Simulation summary

1. one titanium atom on an unsupported 1T-phase PtSe2 monolayer with one selenium vacancy on the upper side, adsorbed from above, 47-atom sheet supercell: HSE06+rVV10 on r2SCAN+rVV10 geometries highest occupied molecular orbital (HOMO) energy with respect to the vacuum on the atom's side of the sheet -5.81 eV, E_LUMO vs. vacuum level on the side with the atom -4.03 eV
2. one Sn atom on free-standing monolayer 1H-WSe2 with O in place of one Se of the upper face, where it lands from above, in a periodic sheet of 81 atoms: HSE06+rVV10 on r2SCAN+rVV10 geometries highest occupied molecular orbital (HOMO) energy with respect to the vacuum on the atom's side of the sheet -4.25 eV, E_LUMO vs. vacuum level on the side with the atom -3.56 eV
3. one W atom on free-standing pristine monolayer 1T-PtS2, where it lands, in a periodic sheet of 48 atoms: r2SCAN+rVV10 highest occupied molecular orbital (HOMO) energy with respect to the vacuum on the atom's side of the sheet -5.45 eV, E_LUMO vs. vacuum level on the side with the atom -5.01 eV
4. one Cr atom on free-standing pristine monolayer h-BN, where it lands, in a periodic sheet of 72 atoms: HSE06+rVV10 on r2SCAN+rVV10 geometries highest occupied molecular orbital (HOMO) energy with respect to the vacuum on the atom's side of the sheet -4.09 eV, E_LUMO vs. vacuum level on the side with the atom -1.68 eV